Calculated properties

Task: estimate the r²SCAN result for Hf4CN (I-4m2).
Answer: DOS within ~0.4 eV of E_F 0.390 states/eV per atom

Q: What does PBE give for VCo3 (I4/mmm)?
A: The DOS within ~0.4 eV of E_F is 1.159 states/eV per atom, the DOS spin polarization near E_F is -23.25 % and the highest spin magnetic moment among all atomic sites is 1.008 μB.